Calculated properties

Calculations on Fe3Co4 in I4/mmm with r2SCAN yield an electronic density of states near the Fermi level (within about 0.4 eV) of 0.411 states/eV per atom, a spin polarization ratio near the Fermi energy of -36.90 % and a maximum spin magnetic moment on a single atom of 3.072 Bohr magnetons.
Calculations on the (0 1 0) facet of Sr₃As₂ in Immm, #71 (8.9 Å film) with HSE06 yield a CBM depth below vacuum of 2.69 eV.
Calculations on SrCuSb in P63/mmc with r2SCAN yield a volume per atom of 26.1 Å³/atom.
Calculations on a Sb atom occupying a Ge lattice site in HfTa₂Ge₂ in P4/mbm, #127 (1 in 12) with mBEEF yield an electronic density of states near the Fermi level (within about 0.4 eV) of 0.413 states/eV per atom.
Calculations on the (001) surface of Rh5NiIn6 in P2/m (6.8 Å film) with HSE06 (remark: doubtful: the k-mesh, or the interpolation on it, may be too coarse) yield a vacuum work function of 4.66 eV.
Calculations on a sheet of Bi2Sb2S3Se3 in Pmc21 (2 layers) with r²SCAN+D3(BJ) (remark: doubtful) yield a reciprocal of the direction-averaged inverse hole effective mass of 0.526 m0.
With r2SCAN, we obtain for a Pt atom occupying an Ag lattice site (14-fold site) in Sc₄ZrAg₃ in P4/mmm, #123 (1 in 12) a substitution energy E_sub of -2.29 eV.
With PBEsol, we obtain for TiNb3C2N2 in I4/mmm a min. optical phonon freq. at Γ (imag. as negative) of 166.1 cm-1.